compound	symmetry	case	theory	remark	result
the gas-phase dissociative ionization e⁻ + AuMe3(PMe3) → AuMe2(PMe3) + CH3⁺ + 2 e⁻	-	-	CCSD(T)//ωB97X-D3(BJ)	not checked against measurements	thermochemical threshold at 0 K 12.30 eV
reaction Ni(CH2CHCH2)2* → Ni(CH2CHCH2)* + CH2CHCH2* on Ni-terminated δ-Ni2Si(100) (axes b < a < c) precovered with 5.7 Cl per nm²	-	1.05 nm² cell	rev-vdW-DF2	the saddle has no imaginary mode on a rigid slab; close to its periodic image, so may depend on the cell's size	d_TS(Ni-C), breaking bond 2.62 angstrom; total net Bader charge of the adsorbed species in the TS geometry -0.32 e; ZPE difference between transition state and initial state 0.00 eV
β-Ga₂O₃	C2/m	calcium–lithium complex (Ca(Ga)–Li(Ga)), in its lowest form at each charge	r²SCAN	not checked against measurements	transition level ε(-/2-) measured from the VBM 1.13 eV; shift per unit pressure of the (-1/-2) defect level measured from the valence band edge, E_T − E_V 11 meV/GPa; d(E_C − E_T)/dp, -1/-2 level 34 meV/GPa
interstitial H near the interface of Al2O3 on Ge(001)	-	5.8 Å into the amorphous Al2O3 from interface 2, the lower (001) face of Ge against Al2O3, bonded to 1 O at charge +1, bonded to 2 Al at charge -1, Fermi level at the VBM of Ge, against H2 molecules	HISS	one site in one model; includes a wider rearrangement of the stack; not checked against measurements	defect formation energy in charge state +1 -1.40 eV
gaseous TaF5(PMe3)	-	name: pentafluoro(trimethylphosphine)tantalum	G0W0@ωB97X-D3(BJ)//ωB97X-D3(BJ)	not checked against measurements	binding energy of the occupied level numbered 19 from the HOMO, degenerate sets counted once 36.2 eV
the reaction Mo(C6H6)* → Mo(cyclo[CCHCHCHCHCH])* + H* on Si-terminated Mo3Si(110) precovered with 17.7 Si per nm²	-	1.35 nm² cell	harmonic transition-state theory on r2SCAN+rVV10//rev-vdW-DF2	the same calculation in rev-vdW-DF2 missed its lab check on clean surfaces' barriers; the barrier may be far too high, as the path may not begin at the reactant's lowest pose; the surface itself rearranges; the search may have missed a lower arrangement of the layer; the barrier may be too low, as DFT didn't follow the whole path	lg(k_fwd/s⁻¹) at 200 °C -6.0; lg(k_fwd/s⁻¹) at 300 °C -2.5; lg(k_fwd/s⁻¹) at 400 °C 0.0
reaction in water in which HO₂⁻ retains its O–O bond while cleaving the Si–O bond of a Si(OSiH₃)₂(OH)-OH cluster used to model SiO₂	-	3 further explicit waters, etchant at 1 mol/L, an alternative to the lowest path found, associative path	LC-ωPBE-D3(BJ)/SMD//B3LYP-D4	this method missed its lab check	maximum Gibbs energy rise from the reactants or any minimum to a later transition state at 25 °C 76.3 kJ mol⁻¹
H/Ge(001)-(2×1), H-covered everywhere but the reaction site	-	reaction SiHCl3(g) → SiHCl2* + Cl* (dissociative adsorption; SiHCl2 goes to the Ge atom and Cl to the B atom) at the two atoms of one dimer (bare Ge and bare B), 2.56 nm² cell	rev-vdW-DF2//r2SCAN+rVV10	r2SCAN+rVV10 missed its lab check on barriers; its electronic state is in doubt	reverse activation barrier E_a(rev) 1.42 eV
monoclinic ZrO2	P21/c	Ca on Zr's site next to Ge on Zr's site, charge -2, atom: O with 1 Ge at 1.82 Å, 1 Zr at 2.10 Å and 1 Ca at 2.34 Å, 1.8 Å from the defect	r²SCAN	-	O Bader charge q (ground state) -1.32 e; change in O Bader charge relative to the perfect crystal -0.02 e
orthorhombic antipolar ZrO₂ (space group No. 61, Pbca) containing erbium on 6.25% of its cation sites and charge-balancing oxygen vacancies on 1.56% of its O sites	-	clamped to the polar phase's (111) plane at +2% biaxial strain, in its own lowest orientation, one quasi-random Zr30Er2O63 cell	r2SCAN+rVV10	not checked against measurements	relative energy with respect to the ferroelectric Pca2_1 film -3.6 meV per formula unit
O vacancy plus H close to the interface between monoclinic-phase HfO₂(001) and amorphous SiO₂	-	0.8 Å into the monoclinic HfO2 from interface 2	r²SCAN	one site in one model; includes a wider rearrangement of the stack; not checked against measurements	binding energy of H relative to a free H atom (positive if bound), charge state -1 before and after binding 3.47 eV; binding energy (positive if bound) relative to a free H atom (Fermi level at the CBM of monoclinic HfO2) 3.47 eV
rhombohedral LaAlO₃	-	vacancy–hydrogen complex (V(Al)–Hᵢ), charge -2, C1 symmetry, local vibrational mode: the only one, mainly a stretch of O-H	HSE06 at r2SCAN's lattice	the structure changed as it relaxed	harmonic wavenumber ν̃ 3550 cm⁻¹
hydrolytic Si–O bond scission by water alone in aqueous SiF₃-OGa(OH)₂(H₂O) (a molecular model of gallium silicate)	-	3 further explicit waters, in pure water, associative path	ωB97M-V/SMD//B3LYP-D4	this method missed its lab check; the change with temperature is unreliable; the metal has fewer neighbors than in many solids, so may react far more easily than its film; the metal may hold too few waters; forms with a further bridge, which can be much lower, were left out	maximum Gibbs energy rise from the reactants or any minimum to a later transition state at 80 °C 38.7 kJ mol⁻¹; log10 of the pseudo-first-order Eyring rate constant per bond in s⁻¹ at 80 °C in pure water 7.1; maximum Gibbs energy rise from the reactants or any minimum to a later transition state at 160 °C 48.8 kJ mol⁻¹; log10 of the pseudo-first-order Eyring rate constant per bond in s⁻¹ at 160 °C in pure water 7.1
aqueous cleavage of the Si-H bond of Si-H on the dimer of a nine-atom cage cut from Si(100) and capped with H (a cluster model of silicon) by OH⁻ with N(CH3)4⁺	-	3 further explicit waters, etchant at 1 mol/L, its parts already together, an alternative to the lowest path found, associative path	ωB97M-V/C-PCM//B3LYP-D4	this method missed its lab check	maximum Gibbs energy rise from the reactants or any minimum to a later transition state at 25 °C 64.5 kJ mol⁻¹
Ru(0001), with a quarter layer of O in hcp hollows (2×2)	-	band of the rock of CH3 bonded to Ru (the higher in wavenumber of 2 such; one mode per cell) at the reacting site after the step InMe3 → InMe2* + Me*, 1.0 nm² cell	PBEsol	such values missed their lab check in r2SCAN+rVV10; another conformer than in r2SCAN+rVV10; the product may have lower forms	band position (harmonic approximation) 669 cm⁻¹
a-GaZnO (Ga:Zn = 1:5)	-	Zn atom (bonded to 4 O; 2.86 Å from the defect) at interstitial H (charge +1; as a hydroxyl; nearest metals Zn at 2.3 Å, Zn at 2.3 Å, Zn at 2.4 Å, Zn at 2.6 Å and Zn at 2.9 Å)	r²SCAN	not checked against measurements; a learned potential made the glass; without the cell's charged background, about 0.2 eV higher per unit of positive charge; with the core hole its sign may differ	initial-state contribution to the Zn 1s binding energy shift from the average over Zn atoms in the defect-free film -0.22 eV; initial-state ΔBE(Zn 1s) vs. the same atom without the defect 0.21 eV
wurtzite GaN	-	sulfur–vacancy complex (S(N)–V(N)), net spin 1 μB at charge +1 and 0 μB at charge 0	DD-r2SCAN	such barriers missed their lab check, and real ones can be far lower	classical electron trapping barrier from configuration-coordinate potential energy curves, defect charge +1 before capture 0.01 eV; non-radiative electron-capture barrier by Marcus theory, starting from charge state +1 0.01 eV; height of the crossing point above the initial-state minimum in the configuration coordinate diagram, hole capture at q = 0 2.10 eV; activation barrier for capture of a hole at charge 0, Marcus model 1.42 eV
aqueous [Cr(C3H3O4)(H2O)4]²⁺	-	octahedral, quartet, ligand bound by 2 carboxyl O, protonated at carboxyl O; ligand, in any protonation state: malonate	B3LYP-D4/C-PCM with no outer waters	-	shortest Cr–ligand bond distance among the carboxyl O donors 1.903 angstrom; maximum Cr–O(carboxyl) bond distance 1.970 angstrom; shortest chromium–water bond length 2.007 angstrom; max. chromium–water bond length r(Cr–O_w) 2.026 angstrom
adsorbed Na monomer on fully H-capped Si(111) (one H per topmost Si)	-	-	PBEsol	the same calculation in r2SCAN+rVV10 missed its lab check on metal adatoms	atomic adsorption energy with respect to the isolated atom (negative means binding) -1.019 eV
diamond (C)	-	beryllium–oxygen complex (Be(C)–O(C)), in its lowest form at each charge	HSE06	-	(-1/-2) charge transition level above the VBM at -1.5% hydrostatic volume change 4.629 eV; (-1/-2) charge transition level above the VBM at +1.5% hydrostatic volume change 4.573 eV; E_v-referenced -1/-2 charge-state transition energy at -2% biaxial strain in the (001) plane, most favourable orientation 4.473 eV; E_v-referenced -1/-2 charge-state transition energy at +2% biaxial strain in the (001) plane, most favourable orientation 4.257 eV; ε(-1/-2) − E_VBM for the lowest-energy orientation under [110] uniaxial stress at -1% strain 4.534 eV; ε(-1/-2) − E_VBM for the lowest-energy orientation under [110] uniaxial stress at +1% strain 4.490 eV
silanol-terminated SiO₂ (α-cristobalite, (101) face) with 4.9 single ≡Si–OH sites per nm²	-	surface O atom (bonded to H and Si, and to Ga of the adsorbate; 0.1 Å above the adsorbate-free surface's top heavy atom) beside intact adsorbed GaMe2(OiPr), coverage 0.61 per nm²	r2SCAN+rVV10	-	d(O–H) 0.97 angstrom; d(O–Si) 1.66 angstrom; O–Ga(ads) bond length 2.14 angstrom
bare (111)-oriented iridium surface	-	surface Ir atom (bonded to 9 Ir, and to O of the adsorbate; 0.1 Å above the adsorbate-free surface's top heavy atom; one of 4 alike) beside the adsorbed product of the step MoO2Cl2 → MoOCl2* + O*, coverage 0.98 per nm²	PBEsol ΔSCF on r2SCAN+rVV10 geometries	its lab check passed, but had no case like this; the product may have lower forms	Ir 4f7/2 BE (vs. E_F, one-point calibration to experiment) 60.59 eV; Ir 4f7/2 CLS relative to the substrate component -0.21 eV
bare Au(111)	-	band of the rock of CH3 bonded to Si (mixed with the antisymmetric Si-C stretch of CH3 bonded to Si; the 2nd highest in wavenumber of 3 such; 2 modes per cell) at the reacting site after the step SiMe3(NMe2) → SiMe3* + NMe2*, 1.2 nm² cell	r2SCAN+rVV10	the real surface's full reconstruction is left out; the product may have lower forms	fraction of the band's vibrational character from the assigned motion 54 %
a-In–Ga–Zn–O with cation ratio In:Ga:Zn = 1:2:1	-	O atom (bonded to 2 In and 2 Ga at 1.88 to 2.30 Å), defect-free, quenched sample 7	r2SCAN with semicore states	such values missed their lab check; a learned potential made the glass	nuclear quadrupole coupling constant C_Q of ¹⁷O -2.90 MHz
W(110) with no preadsorbed species	-	band of the rock of CH2 bonded to C and Ru (mixed with the rock of CH3 bonded to C; twist of CH2 bonded to C and Ru; the lower in wavenumber of 2 such; one mode per cell) at the reacting site after the step Ru(dmbd)(CO)3 → Ru(dmbd)(CO)2* + CO* (dmbd = 2,3-dimethylbutadiene), 1.1 nm² cell	PBEsol	such values missed their lab check in r2SCAN+rVV10; the product may have lower forms	band position (harmonic approximation) 951 cm⁻¹
clean Y₂O₃(111) slab with the bixbyite structure	-	reaction YCl3(py)2* + 3 H* (on O) → Y vacancy holding 3 H + YCl3(py)2(g) (py = pyridine) at a top Y atom (originally bonded to 5 O), 1.94 nm² cell	HSE06-D3(BJ)//r2SCAN+rVV10	not checked against measurements; a state may be metastable	etch product desorption energy 6.17 eV
ZrO₂ in the tetragonal P42/nmc structure with S substituted on 1.56% of the anion sites	-	stress-free, Zr32O63S cell	r2SCAN+rVV10	not checked against measurements; the tetragonal cell is distorted, and is tetragonal only on average	mean high-frequency relative permittivity 5.15
ZrC	Fm-3m	interstitial Ir	optB86b-vdW on r2SCAN geometries	not checked against measurements; it pushes an atom of C off its site	solution energy of Ir relative to bulk Ir 7.05 eV
zinc-blende CdTe	F-43m	Al on Cd's site	r2SCAN+rVV10	-	r_min(Al–Te), charge state q = +1 2.65 angstrom; aluminum displacement from the lattice site in the +1 charge state 0.02 angstrom
antipolar o-HfO₂ (Pbca) with 6.25% of cation sites occupied by La and 6.25% by Ta	-	clamped to the polar phase's (001) plane at 0% biaxial strain, in its own lowest orientation, one quasi-random Hf28La2Ta2O64 cell	r2SCAN+rVV10	-	mean Bader charge on La atoms 2.15 e; mean Bader charge on Hf atoms 2.73 e; mean Bader charge on Ta atoms 3.04 e; mean Bader charge on O atoms -1.36 e
dimerized Ge(100) (2×1) with a monolayer of H, one on each dimer atom	-	Ti atom (in C6H18N3Ti; bonded to 3 N, and to Ge of the surface) of the adsorbed product of the step Ge-H* + Ti(NMe2)4 → Ge-Ti(NMe2)3* + HNMe2, coverage 0.78 per nm²	r2SCAN ΔSCF on r2SCAN+rVV10 geometries	its lab check passed, but had no case like this; its calibration, in a metal, may not carry over; the product may have lower forms; less sure, as electrons probably drifted into a level that the hole pulls down; less sure for a transition metal in a compound	BE(Ti 2p3/2) relative to E_vac of the surface prior to adsorption (single-line experimental calibration) 460.17 eV
ferroelectric LiTaO₃	-	phosphorus atom occupying a tantalum lattice site (P(Ta))	r²SCAN	-	r_min(P–O), charge state q = -2 1.65 angstrom; phosphorus displacement from the lattice site in the -2 charge state 0.42 angstrom